Simulation summary

compound	space group	functional	remark	excess enthalpy over a mechanical mixture of C2/m Ir2Pt2Cu3 and C2/m Ir2Pt2Ni3 [meV per atom]
Ir4Pt4Cu3Ni3	P1	HISS	doubtful: it includes the strain energy of another functional's geometry	181.1